Computed values

Within RPBE, one Ag adatom on the Mo(110) surface biaxially compressed by 1.5% (remark: not checked against measurements) is found to have a hopping diffusion barrier E_hop along the lowest-barrier direction of 0.134 eV. An ordered monolayer of the alkene C20H40 (Ge-H* + R-CH=CH2 → Ge-CH2CH2R*, R = octadecyl) on Ge(111), with one H on each top Ge atom (3.61 molecules per nm², 1 per cell) was studied in r2SCAN+rVV10 on rev-vdW-DF2 geometries (remark: this kind of calculation missed its lab check; such changes were mostly too negative), where its ΔΦ (vacuum level shift, no band bending) equals -0.70 eV. Within RPBE//rev-vdW-DF2, the reaction Rh(acac)2* → Rh(acac)* + acac* on Al/Rh-terminated RhAl(110) (acac: acetylacetonate) (remark: the barrier may be too low, as DFT didn't follow the whole path; the barrier may be far too high, as the path may not begin at the reactant's lowest pose) is found to have an Ea from the adsorbed reactant of 0.19 eV. Within PBEsol ΔSCF on r2SCAN geometries, the B_N–Si_B pair in h-boron nitride (No. 194) (at the measured lattice, charge -1, atom: N with 2 B at 1.42 to 1.44 Å and 1 Si at 1.69 Å, 1.7 Å from the defect) (remark: such values missed their lab check) is found to have a change in nitrogen 1s binding energy from its perfect-crystal value of -1.16 eV. HCOOH on Si(100)-(2×1) with each dimer atom capped by a single F (non-dissociative adsorption, θ = 0.85 nm⁻²) was studied in r2SCAN+rVV10 in VASP (remark: not checked against measurements; at best metastable, as a reacted form is lower in r2SCAN+rVV10), where its E_slab+ads − E_slab − E_ads,free equals -0.76 eV. Within DFT-r2SCAN, the V_O–V_Zr pair in HZO (HfZrO4) (No. 7) (O position, neighbour shell 1 Hf + 2 Zr averaging 2.11 Å, spin moment 1 μB at q = -1, 0 μB at q = -2) (remark: one charge is never the lowest (negative U); the carrier changes its orbital on the way; from an extrapolated curve; such barriers missed their lab check, and real ones can be far lower) is found to have a classical electron capture barrier at charge -1 from the configuration coordinate diagram of 0.98 eV. Mn_Al at the Σ7 (321)[-111] STGB in CsCl-type RuAl (segregant areal density 3.0 nm^-2) was studied in PBEsol + Landauer transport (remark: the same calculation in r2SCAN missed its lab check on pure metals' clean boundaries; the solute hardly binds there; the solute's site lies off the boundary plane; what a magnetic solute adds depends strongly on the functional; may not be converged), where its RA_doped − RA_clean equals 0.41 fΩ m², its resistance-area product equals 1.48 fΩ m², its mean electron reflectivity equals 66.9 % and its Landauer conductance per unit cross-sectional area equals 0.4528 ×10¹⁵ S/m². an adsorbed C2H5 layer on ZrAl3(110) (D0₂₃ structure, Al-terminated) (lateral cell area: 1.47 nm²) was studied in RPBE//rev-vdW-DF2 (remark: not checked against measurements; the surface itself rearranges), where its E_f per adsorbate at 8.2 nm⁻² (average, referenced to CH4(g) and H2(g)) equals 2.28 eV. the elementary step HCOOH* → COOH* + H* on C2H5-covered Ru(0001) with 4.9 preadsorbed C2H5 per nm² (lateral cell area: 1.02 nm²) was studied in harmonic transition-state theory on rev-vdW-DF2 (remark: this method missed its lab check on clean surfaces' barriers; the layer has a lower arrangement that the search missed; the search may have missed a lower arrangement of the layer; the barrier may be far too high, as the top wasn't joined to the reactant; any barrier to entering the layer is left out; no saddle, as the path falls straight to the products), where its log10 of the reactive sticking coefficient at 300 °C, neglecting site blocking by the layer equals -0.4. The point defect Be_i in cobalt disilicide (CoSi2) (No. 225) was studied in DFT-r2SCAN (remark: not checked against measurements), where its dissolution energy of Be, referenced to bulk Be equals 0.66 eV. Within r2SCAN on r2SCAN+rVV10 geometries, an N atom (in C9H24HfN3; bonded to 2 C and Hf, and to Al of the surface; one of 2 alike) of the adsorbed product of the step O-H* + Hf(NEtMe)4 → O-Hf(NEtMe)3* + HNEtMe on chlorinated (0001) surface of α-Al2O3 carrying 5.1 terminal (singly bonded) Cl and 5.1 bridging OH per nm² (at a coverage of 0.73/nm²) (remark: the product may have lower forms) is found to have a ground-state Bader charge of N of -1.45 e, a Bader charge on N in the core-hole state, including the charge of the hole of -1.29 e, a ΔN_Bader of the adsorbate (core-hole state minus ground state, overestimates charge transfer) of 0.21 and a max–min spread in initial-state N 1s chemical shifts among like atoms of 0.17 eV. Within harmonic transition-state theory on rev-vdW-DF2, the step CH3N(CH2)CH2CH(CH3)O* → CH3NCH2CH(CH3)O* + CH2* on the θ phase of CuAl2, (101) facet, Al/Cu-terminated (remark: this method missed its lab check on barriers; the surface itself rearranges) is found to have a decadic logarithm of the forward rate coefficient in s⁻¹ at 200 °C of 2.4, a decadic logarithm of the forward rate coefficient in s⁻¹ at 300 °C of 4.4 and a decadic logarithm of the forward rate coefficient in s⁻¹ at 400 °C of 5.8.